Calculated properties

r2SCAN+rVV10 predicts that a PtSe2 (0001)/AlN (10-10) stack has a minimum distance across the interface d_min of 2.58 Å and an interface dipole potential of 0.00290 eV.
r2SCAN+rVV10 with HSE06 band edges gives the CaO (100)/Bi12SiO20 (100) interface a hole barrier from CaO into Bi12SiO20 of -0.0482 eV and an electron barrier from Bi12SiO20 into CaO of 1.89 eV.